DFT results

Compound & Space group & Method & min. optical phonon freq. at Γ (imag. as negative) [1/cm] \\
\hline
V2MoFe intermetallic & No. 225 & HSE06 hybrid DFT & 232.6 \\
CaClNaS & No. 160 & r2SCAN+rVV10 & 104.7 \\